Calculated properties

Within HSE06, Ni replacing Ca in SrCa2O3 (P-3m1, #164) is found to have a charge-state transition level (+2/+1) referenced to the VBM of 0.10 eV, a charge-state transition level (+2/+1) under the CBM of 4.90 eV, a charge-state transition level (+1/0) referenced to the VBM of 0.56 eV, a charge-state transition level (+1/0) under the CBM of 4.44 eV, a charge-state transition level (0/-1) referenced to the VBM of 3.78 eV and a charge-state transition level (0/-1) under the CBM of 1.23 eV.